DFT results

Q: What does HSE06+rVV10 on r2SCAN+rVV10 geometries give for Ca adatom on a free-standing 1H-MoSe₂ monolayer with a V_Se2 column vacancy (top and bottom Se of the same column missing) (remark: not checked against measurements)?
A: The barrier to pass through the sheet from where it lands is 2.99 eV.

Task: estimate the r2SCAN+rVV10 result for one Br atom on free-standing graphene with a divacancy whose 4 rim atoms are replaced by O (remark: r2SCAN+rVV10 missed the one such barrier measured; bonds of the sheet break open; the atom probably desorbs more easily than it passes).
Answer: barrier to pass through the sheet from where it lands 3.31 eV